{"formula": "TiPN3", "sg": "Pmc21", "xc": "r²SCAN", "calculated density [g/cm^3]": 3.34, "cohesive energy (E_coh) [eV atom⁻¹]": 5.49}
{"formula": "Bi₂S₂IBr", "sg": "Pmm2", "xc": "r²SCAN+rVV10", "calculated density [g/cm^3]": 5.83, "energy above the convex hull of competing phases [meV atom⁻¹]": 56, "cohesive energy (E_coh) [eV atom⁻¹]": 2.89}